DFT results

zinc-blende GeSi, vanadium incorporated on the Si sublattice, ordered structure, charge state -1, 2 unpaired electrons; r²SCAN; distance from V to Ge (the 4 nearest Ge) 2.46 Å; stretching force constant between V and Ge (the 4 nearest Ge) 8.0 eV/Å²